{"formula": "PH3 on Rh(111)", "xc": "detailed balance with unit sticking on optB88-vdW//rev-vdW-DF2", "remark": "the same calculation in rev-vdW-DF2 missed its lab check on binding energies", "log10 k_des (s⁻¹) at 200 °C": -1.6, "log10 k_des (s⁻¹) at 300 °C": 1.3, "log10 k_des (s⁻¹) at 400 °C": 3.3}
{"formula": "SiH4* → SiH3* + H* on Cl-precovered Co/Si-terminated CoSi(100) (8.5 Cl/nm²)", "case": "simulation cell of 1.17 nm² in the surface plane", "xc": "rev-vdW-DF2", "remark": "this method missed its lab check on clean surfaces' barriers; the surface itself rearranges; it binds differently on the clean surface; the clean surface's value is doubtful", "transition-state energy relative to that on the clean surface, both referenced to the gas phase [eV]": 1.62}
{"formula": "alpha-quartz silica", "case": "C interstitial (C_i), N↑ − N↓ equivalent to 0 μB at q = 0 and 1 μB at q = -1", "xc": "HISS + one-dimensional multiphonon theory with HSE06 coupling", "remark": "one vibration describes it poorly; such values missed their lab check badly, and real capture can be far faster", "electron capture cross section by direct multiphonon emission at 300 K for the defect in charge state 0 [cm²]": 9e-20}
{"formula": "amorphous InGaZnO4 of low density (5.53 g/cm³)", "case": "O atom (bonded to 1 In and 3 Zn; 3.67 Å from the defect) at interstitial H (charge -1; as a hydroxyl; nearest metals In at 2.5 Å, Ga at 2.5 Å, Ga at 2.6 Å, Zn at 2.6 Å and In at 3.1 Å)", "xc": "HSE06 on r²SCAN geometries", "remark": "such values missed their lab check; a learned potential made the glass; metals trap two of the electrons, and in HSE06 such forms are almost never as stable as charge +1; includes a lasting rearrangement of the glass", "C_Q (e²qQ/h) of ¹⁷O [MHz]": 2.87}
{"formula": "clean (0001) surface of ruthenium", "case": "reaction [C5HF6O2]* + Hf(NMe2)4 → NMe2* + [C5HF6O2]Hf(NMe2)3* (Hf(NMe2)4 = tetrakis(dimethylamido)hafnium) at a full inhibitor layer of hexafluoroacetylacetone (enol) (bound by Hhfac → C5HO2F6* + ½ H2; 2.5 per nm²), surface cell area 1.57 nm², p = 10 Pa", "xc": "transition-state theory on rev-vdW-DF2//r²SCAN+rVV10", "remark": "not checked against measurements; from a constrained structure, not a true saddle; the final products' energy is unknown; with estimated vibrations", "lg(r_net / s⁻¹) per site, competing pathways excluded, T = 150 °C": -34.5, "lg(r_net / s⁻¹) per site, competing pathways excluded, T = 250 °C": -29.2, "lg(r_net / s⁻¹) per site, competing pathways excluded, T = 350 °C": -25.6}
{"formula": "third transition state in the aqueous cleavage of the Si-O bond of Si(OSiH3)2(OH)-OSiH3 (a cluster model of SiO2) by acetic acid", "case": "3 further explicit waters, etchant at 1 mol/L, associative path; at this point: Si-O breaks", "xc": "B3LYP-D4/C-PCM", "Si–O distance to the leaving group [Å]": 2.347, "imaginary frequency (absolute value) [cm⁻¹]": 106}
{"formula": "aqueous [Sc(SO4)(H2O)5]⁺", "case": "pentagonal bipyramidal, singlet, ligand bound by 2 sulfuryl O; ligand, in any protonation state: sulfate", "xc": "B3LYP-D4/C-PCM with no outer waters", "O–H bond length for the most positively charged H [Å]": 0.971, "vibrational zero-point energy [kJ/mol]": 367.3, "co-ordination number of the scandium centre": 7}
{"formula": "gas-phase reaction Mg(Me-amd)2 + H2O → Mg(OH)(Me-amd) + HMe-amd", "case": "Me-amd: N,N'-dimethylacetamidinato", "xc": "ωB97M-V//PBE0-D3(BJ)", "remark": "not checked against measurements", "enthalpy change of the reaction at 298 K [kJ/mol]": 47.3, "ΔG_rxn at 298 K and 1 bar [kJ/mol]": 34, "ΔG_rxn at 500 K and 1 bar [kJ/mol]": 22, "ΔG_rxn at 700 K and 1 bar [kJ/mol]": 10}
{"formula": "gas-phase DI channel e⁻ + HfCl4(AsH3) → 2e⁻ + HfCl3(AsH3)⁺ + Cl", "xc": "r²SCAN-D4//ωB97X-D3(BJ)", "remark": "not checked against measurements", "thermodynamic threshold energy at 0 K [eV]": 11.25}
{"formula": "an adatom of O on free-standing monolayer 2H-MoTe2", "xc": "HSE06 hybrid DFT", "remark": "the defect holds the carrier little better than the perfect sheet does; the same atoms are lower as another defect; a charge is only barely stable; such values missed their lab check", "(0/-1) defect level above the top of the valence band [eV]": 1.49, "(0/-1) defect level below the bottom of the conduction band [eV]": 0.08, "position of the 0/-1 defect transition level relative to E_vac [eV]": -3.73}
{"formula": "gaseous TaCl4(dmae)⁺", "case": "doublet, cation of: tetrachloro(2-dimethylaminoethoxo)tantalum", "xc": "ωB97X-D3(BJ)", "zero-point vibrational energy (ZPVE) [eV]": 4.192}
{"formula": "Ru(tmm)(CO)3 adsorbed on Ru/Si-terminated CsCl-type RuSi(110)", "case": "tmm: trimethylenemethane", "xc": "detailed balance with unit sticking on r²SCAN+rVV10//rev-vdW-DF2", "remark": "the same calculation in rev-vdW-DF2 missed its lab check on binding energies", "log10 k_des (s⁻¹) at 200 °C": 10.6, "log10 k_des (s⁻¹) at 300 °C": 11.5, "log10 k_des (s⁻¹) at 400 °C": 12.2}